Calculated properties

4H-SiC, platinum dopant on a silicon site, at a hexagonal (h) Si lattice site, total spin moment 3 μB in the -1 charge state and 2 μB in the -2 charge state | DD-r2SCAN + one-dimensional multiphonon theory with HSE06 coupling (remark: such values missed their lab check badly, and real capture can be far faster) | electron capture cross section by direct multiphonon emission at room temperature for the defect in charge state -1: 6.8e-18 cm²
monoclinic HfO2 (space group No. 14), rhenium dopant on a hafnium site, overall spin moment 0 μB when the defect charge is -3, 1 μB when it is -4, metastable arrangement when it is -3 | HISS + one-dimensional multiphonon theory with HSE06 coupling (remark: one charge is never the lowest (negative U); a lower electronic state was found; the repulsion is overstated; such values missed their lab check badly, and real capture can be far faster) | electron capture cross section by direct multiphonon emission at room temperature for the defect in charge state -3: 1.2e-21 cm²